Simulation summary

| compound | symmetry | system | functional | remark | result |
|---|---|---|---|---|---|
| saddle-point configuration for an inward B hop at the Si-terminated ZrSi2(021) surface | - | axes c < a < b, 1.6 B atoms/nm², between its most stable site up to 2.58 Å deep and that 2.58 to 5.16 Å deep | rev-vdW-DF2 | the saddle leads to a state with a displaced host atom | smaller of the two boron normal-mode frequencies transverse to the reaction path with the host immobilized 445 1/cm; ν⊥(B) (higher of two modes perpendicular to the path, fixed host) 532 1/cm |
| a-Al2O3 functionalized with OH at 7.2 groups/nm² | - | N atom (bonded to 2 C and Ta; one of 3 alike) of intact adsorbed Ta(NtBu)(NEt2)3, at a coverage of 0.45/nm² | PBEsol ΔSCF on r2SCAN+rVV10 geometries | not checked against measurements; one small patch, and a learned potential made the glass; the surface is metastable, as it has a lower form; at best metastable, as a reacted form is lower | core-level nitrogen 1s binding-energy shift relative to N bonded to 2 C and Ta in gaseous Ta(NtBu)(NEt2)3 -0.65 eV |
| hafnium dioxide | No. 29 | strontium dopant on a hafnium site paired with a strontium dopant on a hafnium site, charge -1, spin 1/2, about C1 symmetry, nucleus: Hf with 7 O at 2.01 to 2.29 Å, 2.09 Å from the atom with the most spin | HSE | the electron may be partly the host's own; the isotropic part lacks core polarization | isotropic hyperfine coupling constant of ¹⁷⁷Hf -24.3 MHz; ¹⁷⁷Hf anisotropic hyperfine parameter b (A∥ = a + 2b) -0.90 MHz |
| SiO2 on 4H-SiC(0001) and (000-1) | - | C atom (bonded to 3 Si at 1.77 to 1.78 Å; 2.1 Å from the defect's centre; 5.7 Å into the 4H-SiC from the interface at the C face (000-1) of 4H-SiC) (the lower in binding energy of 2 such) at a Si vacancy (charge -3; spin moment 1 μB; 6.4 Å into the 4H-SiC from the interface at the C face (000-1) of 4H-SiC) in a stack | PBEsol ΔSCF on HSE06 geometries | atoms' shifts narrowly missed their lab check; one small model of the interface; the mean of any spin-split line | C 1s core-level shift relative to the mean binding energy inside defect-free 4H-SiC -2.86 eV |
| gaseous RuO2Br | - | name: bromodioxoruthenium | B2GP-PLYP-D3(BJ)//ωB97X-D3(BJ) | not checked against measurements; this method's vertical and adiabatic electronic energies are in an impossible order, so at least one is poor | ionization energy without geometry relaxation 9.99 eV |
| (0001)-oriented β-Si3N4 covered by OH and NH species at respective areal densities of 6.0 and 6.0 per nm² | - | etch step (*N)2Si(OH)2 + H2O(g) + H2O(g) → (*N)Si(OH)3 + *NH + H2O(g) (H2O breaking the Si-N back bond, with a second H2O as the proton's relay; once the site has reacted with 1 H2O; the site also has a dative bond to *NH2), cell area 1.50 nm² | RPBE//r2SCAN+rVV10 | not checked against measurements; other bonds change too; the surface is metastable, as it has a lower form | reaction energy E_rxn (separated reactants to separated products, best of the sites sampled) -1.88 eV |
| gaseous SnOCl2 | - | name: dichlorooxotin | binary-encounter-Bethe (BEB) theory on G0W0 levels//ωB97X-D3(BJ) | not checked against measurements | rate coefficient for ionization by electron impact (Maxwell–Boltzmann distribution, k_BT_e = 2 eV) 2.1e-16 m³/s; rate coefficient for ionization by electron impact (Maxwell–Boltzmann distribution, k_BT_e = 3 eV) 2.1e-15 m³/s; rate coefficient for ionization by electron impact (Maxwell–Boltzmann distribution, k_BT_e = 5 eV) 1.5e-14 m³/s; rate coefficient for ionization by electron impact (Maxwell–Boltzmann distribution, k_BT_e = 10 eV) 8.1e-14 m³/s |
| Br/Si(100)-(2×1) with Br-Si-Si-Br dimers | - | etch step (*Si)2SiBr2 + H2O(g) → (*Si)SiBr2(OH) + *SiH (H2O breaking the Si-Si back bond; once the site has reacted with 1 Br2), cell area 1.18 nm² | HSE06-D3(BJ)//r2SCAN+rVV10 | includes the strain of a crowded layer; its k-points omit Γ, so the gap may be too wide; one ligand starts as a bridge to another atom; other bonds change too | calculated thin-slab band gap including surface states with the products adsorbed 2.10 eV |
| aluminium nitride | - | chromium dopant on an aluminum site, 1 × 10^20 defects per cm^3, each with charge -1 and 4 unpaired electrons, no scattering by free carriers, mean over crystal directions | r2SCAN + T-matrix and Boltzmann transport | this method missed its lab check on dopants that give free carriers; the defect's scattering is probably a little low; leaves out scattering by the defect's spin or reorientation | relative decrease in lattice thermal conductivity κL at 300 K 61 %; thermal resistivity increment ΔW (300 K) 4.5 m K/kW |
| amorphous oxide of In and Ga in the atomic ratio 1:5 | - | Ga atom (bonded to 4 O; 1.79 Å from the defect) at an O vacancy (charge +2; the missing O was bonded to 3 Ga; nearest metals Ga at 1.8 Å, Ga at 2.3 Å, Ga at 2.4 Å, Ga at 2.5 Å and In at 3.5 Å) | HSE06 on r2SCAN geometries | such values missed their lab check; a learned potential made the glass | gallium-71 quadrupolar coupling C_Q 8.4 MHz |
| a single Mo adatom on Ta(110) with Ge in a quarter of its top layer | - | - | RPBE | not checked against measurements; a lower route may have been missed; a lower site may have been missed; the adatom is metastable, as it's lower once it enters or rearranges the surface; it may sink or react before it hops; the clean slab's structure differs between functionals; the added element's arrangement is assumed | adatom–surface atom exchange barrier, Eex 0.514 eV |
| vapor-phase ligand metathesis of SiH3I with BH3 giving SiH4 and BH2I | - | - | ωB97X-D3(BJ) | - | newly formed Si–H bond distance in product 1 1.48 Å; Si–H Mayer bond order in the first product (new bond) 0.96; partial atomic charge (Hirshfeld) on Si in product 1 0.29 e; d(B–I) of the new bond in the second product 2.10 Å; MBO of the newly formed B–I bond in product 2 1.36; q(B) (Hirshfeld, second product) 0.12 e |
| gaseous TiCpH3 | - | name: (cyclopentadienyl)trihydridotitanium | binary-encounter-Bethe (BEB) theory on G0W0 levels//ωB97X-D3(BJ) | not checked against measurements | total electron-impact ionization cross section at 10 eV 0.0525 Å²; total electron-impact ionization cross section at 12 eV 1.19 Å²; total electron-impact ionization cross section at 15 eV 3.25 Å²; total electron-impact ionization cross section at 20 eV 6.99 Å²; total electron-impact ionization cross section at 30 eV 12.2 Å²; total electron-impact ionization cross section at 50 eV 16.1 Å² |
| gallium mononitride | - | indium dopant on a gallium site paired with an iron dopant on a gallium site, q = +1, S = 2, approx. Cs point group | r2SCAN on HSE06 geometries | - | total spin population on the Fe atoms 3.55 electrons; total spin population on the Ga atoms 0.14 electrons; total spin population on the In atoms 0.01 electrons; total spin population on the N atoms 0.30 electrons |
| interstitial Cl near the interface of HfO2/SiO2 on Si(001) (model 2) | - | 1.7 Å into the amorphous SiO2 from interface 4, the lower (001) face of Si against SiO2, bonded to 1 Si at charge +1, bonded to 1 Hf + 1 Si at charge -1 | HSE | one site in one model; shallow levels aren't counted; its rebonding leaves an atom further out short of a bond; its depth differs with its charge | preferred charge state for a Fermi level at the Si valence-band edge 1 e; defect charge state with the Fermi level at the Si conduction band edge -1 e |
| gaseous GaCp3⁺ | - | doublet, rearranged, cation of: tris(cyclopentadienyl)gallium | ωB97X-D3(BJ) | - | Ga-C distance (min.) 1.973 Å |
| (101)-oriented alpha-cristobalite SiO2 with 4.9 Q3 Si-OH surface sites per nm² | - | band of the bend of CH bonded to two C and Hf (mixed with the C-C stretch of CH bonded to two C and Hf; the highest in wavenumber of 5 such; 2 modes per cell) at the reacting site before the step O-Hf(C5H5)(NMe2)2* → O-HfH(C5H5)(NMe2)* + MeN=CH2 (earlier: HfCp(NMe2)3 binds at O-H and loses NMe2 as HNMe2), 1.6 nm² surface cell | r2SCAN+rVV10 | - | weight of the assigned motion in the band 55 % |
| oxygen vacancy near the interface between amorphous Al2O3 and SnO(001) | - | layer: amorphous Al2O3, distance from interface 2: 0.8 Å, bonded atoms: 2 Al | HISS | one site in one model; includes a wider rearrangement of the stack; not converged with the cell's size; a lower structure may be missing; the same calculation in HSE06 missed its lab check | thermodynamic charge-state transition energy (+2/0) from the valence band top of SnO 0.08 eV |
| Si-terminated CoSi2(111)/Si-terminated 3C-SiC(111) coincidence interface with Cu on the Co site | - | one solute per 1.10 nm² of interface, lattice-matched at 9:13 surface cells with a 13.9° twist, mismatch strain of 1.5% and 1.5% taken up by SiC | RPBE | the same calculation in r2SCAN missed its lab check; an idealized interface, with no sites tried inside the SiC | change in ideal work of separation per segregant atom, Rice-Wang thermodynamic model, segregant on the CoSi2 fracture surface (negative if embrittling) -0.31 eV |
| exit-channel complex of the gas-phase ligand exchange IrF6 + Al(N(CH3)2)3 → Ir(N(CH3)2)F5 + Al(N(CH3)2)2F | - | total spin 3/2 | ωB97X-D3(BJ) | spin-contaminated | Al–F separation for the bond created by the reaction 1.71 Å; Al–F Mayer BO (bond made in the reaction) 1.07 |
| monoclinic zirconium oxide | - | fluorine dopant on an oxygen site paired with a carbon dopant on an oxygen site, charge 0, spin 1/2, on the O site with 4 Zr at a mean 2.21 Å and the O site with 3 Zr at a mean 2.09 Å, about C1 symmetry, nucleus: Zr with 5 O at 2.09 to 2.17 Å, 1 F at 2.22 Å and 1 C at 2.24 Å, 2.24 Å from the atom with the most spin | PBEsol on HSE06 geometries | this charge is never the stable one | quadrupole interaction constant eQV_zz/h for zirconium-91 -38.2 MHz; site spin magnetisation (Voronoi-cell integration) 0.053 electrons |
| ferroelectric o-phase (Pca21) Hf0.5Zr0.5O2 (001) layer between two grounded V (110) contacts | - | 8 cation planes thick, ordered alloy, bcc V strained to fit the film, abrupt single-domain model, polarization counted from cubic fluorite, polarized from bottom to top, with one O moved from the film's outermost layer into the electrode at the top interface, one per 79 Å², neutral cell | spin-polarized r2SCAN+rVV10 on geometries relaxed without spin | the same calculation in r2SCAN+rVV10 missed its lab check | energy to transfer that O atom into the electrode 0.54 eV |
| ScAl | No. 221 | freestanding 0.76-nm-diameter nanowire oriented along the [100] direction, 8-atom Al4Sc4 repeat unit | RPBE on rescaled r2SCAN geometries | - | DOS at EF 0.792 states/(eV atom) |
| zircon-type hafnium(IV) silicate | - | hydrogen interstitial paired with an aluminum dopant on a silicon site, ground-state configuration in each charge state | DD-r2SCAN | the supercell may bias an open shell's anisotropy; not checked against measurements | lowest principal value of the force dipole tensor at defect charge q = +1, Fermi level at the top of the valence band (positive when it dilates the crystal) 7.0 eV; intermediate principal value of the force dipole tensor (elastic dipole, positive for dilation of the crystal) in the +1 charge state, EF at the valence band top 8.5 eV; highest elastic dipole principal value for the defect with charge +1, Fermi level at the top of the valence band (expansion positive) 14.9 eV |
| breaking of the germanium–silicon bond of Ge(SiH3)2(OH)-SiH3, a cluster mimicking SiGe, by the F⁻ anion with the NH4⁺ cation in water | - | with 3 extra waters treated explicitly, 1 mol L⁻¹ preassembled etchant, direct pathway involving no adduct | r2SCAN-D4/SMD//B3LYP-D4 | this method missed its lab check; no saddle was found, so a constrained structure stands in for it | relative Gibbs free energy of TS1 (Ge-F bond making, Ge-Si bond breaking, 25 °C, separated reactants = 0) 147.0 kJ mol⁻¹ |
| gaseous InMe(nBu) | - | name: butyl(methyl)indium | G0W0@ωB97X-D3(BJ)//ωB97X-D3(BJ) | not checked against measurements | negative of the energy of occupied level 19 relative to vacuum, counted from the highest, degenerate levels grouped 23.8 eV; negative of the energy of occupied level 20 relative to vacuum, counted from the highest, degenerate levels grouped 25.2 eV |
| Si3N4 on polar Al0.25Ga0.75N surfaces | - | N atom (bonded to 2 Al at 1.88 to 1.97 Å, 1 Si at 1.93 Å and 1 Ga at 2.12 Å; 3.3 Å from the defect's centre; 0.4 Å into the Al0.25Ga0.75N from the interface at the N face (000-1) of Al0.25Ga0.75N) at an N vacancy (charge +1; 3.3 Å into the Al0.25Ga0.75N from the interface at the N face (000-1) of Al0.25Ga0.75N) in a stack | PBEsol ΔSCF on HSE06 geometries | atoms' shifts narrowly missed their lab check; one small model of the interface | N 1s core-level shift relative to the mean binding energy inside defect-free Al0.25Ga0.75N 0.91 eV; N 1s binding energy shift due to initial-state effects, relative to the line averaged over the Al0.25Ga0.75N interior before the defect is introduced 0.96 eV; total N 1s BE shift minus its initial-state part (ref. mean line inside defect-free Al0.25Ga0.75N) -0.05 eV |
| ordered Hf0.5Zr0.5O2 | No. 7 | oxygen vacancy paired with a strontium dopant on a hafnium site, polar orthorhombic phase, Hf and Zr in alternate (001) planes, charge -1, spin 1/2, on the O site with 2 Hf and 1 Zr at a mean 2.11 Å, about C1 symmetry, nucleus: Sr with 7 O at 2.33 to 2.89 Å, part of the defect, 3.67 Å from the atom with the most spin | HSE | - | site spin magnetisation (Voronoi-cell integration) 0.157 electrons; s-projected spin magnetization within the atom's PAW sphere 0.031 electrons; l = 1 component of the spin population in the atom's PAW sphere 0.011 electrons; d-orbital spin population in the atom's PAW sphere 0.032 electrons; f-orbital spin population in the atom's PAW sphere 0.002 electrons |
| A-lanthanum(III) oxide | - | germanium dopant on a lanthanum site paired with an aluminum dopant on a lanthanum site, charge -3, atom: Ge with 2 O at 1.96 to 2.09 Å and 1 La at 3.24 Å, part of the defect | HSE06 ΔSCF on r2SCAN geometries | such values missed their lab check | Ge 2p core-level shift with respect to Ge_La in the +1 charge state -2.83 eV |
| InGaZnO4 (amorphous, surface OH: 6.9 nm⁻²) | - | band of the O-H stretch of OH bonded to Ga (one mode per cell) at the reacting site after the step O-SiH2(NEt2)* + H2O → O-SiH2(OH)* + HNEt2 (earlier: SiH2(NEt2)2 binds at O-H and loses NEt2 as HNEt2), 1.2 nm² surface cell | GGA-PBEsol | such values missed their lab check in r2SCAN+rVV10; one small patch, and a learned potential made the glass; the product may have lower forms | harmonic vibrational frequency 3704 1/cm |
| amorphous oxide of In and Zn in the atomic ratio 1:2 | - | O atom (of a hydroxyl; neighbours In at 2.22 Å (which has 6 O), In at 2.26 Å (6 O), Zn at 2.29 Å (5 O); H at 0.973 Å; 0.97 Å from the defect) at interstitial H (charge +1; as a hydroxyl; nearest metals Zn at 2.3 Å, Zn at 2.5 Å, In at 2.7 Å, In at 2.7 Å and In at 2.7 Å) | r2SCAN with a full core hole | such values missed their lab check; a learned potential made the glass | shift in the O K-edge absorption threshold with respect to the same atom without the defect 1.65 eV; centre-of-gravity shift of the O K-edge absorption spectrum with respect to the same atom in the defect-free cell 0.87 eV |
| free-standing (001) slab of monoclinic (P21/c) ZrO2 with 6 cation layers | - | 2×1 cell with bare faces: 1 Mg substituted for Zr, 1 V_O, 54 Å² cell, dopant layer = 2nd cation layer from the surface | one-shot HSE06 on r2SCAN+rVV10 orbitals and geometries | not checked against measurements; the k-mesh can miss a band edge | ionisation potential of the dopant-side surface 8.75 eV; IP (far surface) 8.87 eV; electron affinity Eea of the film face nearer the dopant atoms 3.20 eV; electron affinity (EA) at the face farther from the dopants 3.32 eV; calculated band gap (counting any surface states) 5.5 eV |